crystal & theory & remark & minimum Si-Si distance [angstrom] \\
\hline
Σ11 (77-1)/(-5-57)[1-10] asymmetric tilt grain boundary in diamond-cubic Si & r2SCAN & a lower structure may exist; may depend on the cell's size & 2.27 \\